Computed values

MnB2 (P6/mmm), on the lattice of NbB2 by HSE06 → net magnetic moment 1.34 μB/atom; vs observed: unstrained MnB2 (AlB2 type, P6/mmm): saturation moment per atom 0.0833 μB (bulk magnetic measurements)
Cs2TaOBr5 (I4mm, #107), P = 4.5 GPa by r2SCAN → volume 28.4 Å³/atom
Al5MoRh4 (P4/mmm, #123) by PBEsol → elastic constant C13 151.5 GPa, elastic constant C33 294.8 GPa, elastic constant C44 125.0 GPa, largest spin moment on one atom 0.478 μB, Poisson's ratio (Hill average) 0.305, longitudinal speed of sound in a polycrystal 6.424 km/s
Ag3AsO4 (R3c, #161), [11-20] axis strained uniaxially by -0.5% by r2SCAN → lattice constant c 10.66 Å, density 6.625 g/cm³, mean distance to the nearest neighbour 1.919 Å, shortest distance from As to its first shell of neighbours 1.697 Å, longest distance from As to its first shell of neighbours 1.716 Å, mean transverse strain 0.214 %; vs observed: unstrained Ag3AsO4 (P-43n): density 6.66 g/cm³ (298 K)